Simulation summary

| Compound | Symmetry | Method | Remark | Energy of formation [eV/atom] |
|---|---|---|---|---|
| rhombohedral Na1 O6 Pb2 Ru1 | R3 | PBEsol | - | -1.15 |
| rhombohedral C1 Ge3 Si3 Sn1 | R3m | r2SCAN+SOC | - | 0.19 |
| rhombohedral Ca2 Ge1 Pd3 | R-3m | SCAN | - | -0.87 |
| tetragonal Hg1 Lu1 O2 Y1 | I4mm | r2SCAN | - | -2.73 |
| orthorhombic Ga4 La2 Lu3 Zr1 | C222 | HSE06 | - | -0.49 |
| Zr2Pt2GeSi | R3m | PBEsol | - | -1.05 |
| tetragonal As2 Si1 Sr1 | I-42d | r2SCAN+D3(BJ) | - | -0.77 |
| monoclinic As2 F2 H4 Sn1 | C2/m | PBEsol | doubtful: it includes the strain energy of another functional's geometry | -0.55 |
| trigonal C1 F2 N2 Sr2 | P-3m1 | PBEsol | - | -2.22 |
| orthorhombic Na1 O2 Rb1 | Imm2 | MS-PBEl | - | -0.98 |
| tetragonal Ba2 O6 Sn1 Zr1 | I4/m | mBEEF | - | -3.06 |
| rhombohedral Hf1 N2 Y1 | R-3m | r2SCAN+D3(BJ)-ATM | - | -2.05 |
| NaNbS3 | R-3 | SOGGA11 | - | -0.92 |
| monoclinic Pt1 S3 Se1 Sn1 | Cm | MS-PBEl | doubtful: it includes the strain energy of another functional's geometry | -0.32 |
| cubic Mg3 O4 Zn1 | P-43m | PBEsol | - | -2.35 |
| rhombohedral Hf3 S3 Se2 Te1 | R3 | rVV10 | - | -1.39 |
| tetragonal Ag1 Cu1 Ge1 Hg1 Se4 | I-4 | r2SCAN | - | -0.27 |
| PtSSe | P-3m1 | HSE06+D3(BJ) | doubtful: it relaxed to a cell whose proportions differ from the given one's by over 8% | -0.49 |
| TiSn3S4Se4 | P3m1 | SevenNet-0 (machine-learned potential) | doubtful: it includes the strain energy of another functional's geometry | -0.57 |
| orthorhombic Hf1 S4 Ti1 | Pmn21 | MACE-MPA-0 (machine-learned potential) | - | -1.29 |
| Y2MgAl | P4/mmm | optB88-vdW | - | -0.30 |
| monoclinic Nb1 Se8 Sn3 | P2/m | r2SCAN | doubtful: it includes the strain energy of another functional's geometry | -0.53 |
| tetragonal Mg1 Nb1 Pt2 | P4/mmm | LDA | - | -0.79 |
| AgCu2VSe4 | P-42m | mBEEF | - | -0.47 |